First-principles data

crystal	symmetry	case	functional	work function [eV]
Ba$_3$V$_2$O$_7$	I4/mmm, #139	(001) slab	r2SCAN+rVV10	1.3
BaCu$_4$P$_2$	R$\bar{3}$m, #166	(10$\bar{1}$4) slab	r2SCAN	3.3
rhombohedral B$_{13}$C$_2$	-	(02$\bar{2}$1) slab	r2SCAN	5.0
Dy$_3$InSe$_2$	Immm, #71	(103) slab	r2SCAN+rVV10	3.5
TbMn$_2$Ge$_2$	I4/mmm, #139	(001) slab	r2SCAN	3.1
GdRu$_2$B$_2$	Fddd, #70	(101) slab	r2SCAN	3.9
Zr$_5$N$_4$	P$\bar{3}$m1, #164	(10$\bar{1}$4) slab	r2SCAN	2.5
Hf$_2$Ni$_6$Pt	C2/m, #12	(021) slab, spin-paired calculation	r2SCAN	4.2
(101̄3) hexagonal DyPt₂In surface	P6₃/mmc	-	r2SCAN	3.9
Sc$_2$OsRh	Fm$\bar{3}$m, #225	(211) slab	PBEsol	3.7
LaPdGa	Pnma, #62	(100) slab	r2SCAN	2.5
Sc$_{10}$Ga$_3$Sb$_3$	P$\bar{6}$2m, #189	(10$\bar{1}$2) slab	r2SCAN+rVV10	3.8
Ni$_7$PtSi$_8$	P$\bar{1}$, #2	(11$\bar{2}$) slab, spin-paired calculation	r2SCAN	5.2
VNiSi	Pnma	(210) surface	r2SCAN	4.8
Pd$_2$CuIn	I4/mmm, #139	(112) slab	r2SCAN	4.6
SrPt$_3$Al$_2$	P6/mmm, #191	(20$\bar{2}$1) slab	r2SCAN	3.7
CaCu$_9$Sn$_4$	I4/mcm, #140	(110) slab	r2SCAN	3.7
Al$_3$Si	Pm$\bar{3}$m, #221	(110) slab	r2SCAN	4.2
TaPd8	I4/mmm	(100) surface	r2SCAN	4.7
Al$_5$Ge	Cmmm, #65	(110) slab	r2SCAN	4.4
Sc$_3$MgIn	Cmcm, #63	(001) slab	r2SCAN+rVV10	3.7
ZrNb$_2$	I4/mmm, #139	(110) slab	r2SCAN	4.4
MgAuIn	F-43m	(210) surface	r2SCAN	4.0
PaPt$_3$	P6$_3$/mmc, #194	(0001) slab	r2SCAN	4.4
Y$_2$NiIn$_2$Sn$_4$	Cmmm, #65	(130) slab, spin-paired calculation	r2SCAN	4.2
Y$_3$Si$_2$	P4/mbm, #127	(211) slab	r2SCAN	3.3
YRhZn$_2$	Cmcm, #63	(001) slab	r2SCAN	4.1
PbTiS$_2$	R$\bar{3}$m, #166	(01$\bar{1}$5) slab	r2SCAN	4.5
RuNbO$_4$	I4$_1$md, #109	(110) slab	r2SCAN	6.2
BiIn$_3$Te$_2$	I4/mmm, #139	(001) slab	RPBE	4.4
Lu$_5$Si$_3$N	P6$_3$/mcm, #193	(0001) slab	r2SCAN	2.9
Pd$_2$SnBi	Pmmn, #59	(011) slab	r2SCAN+rVV10	4.5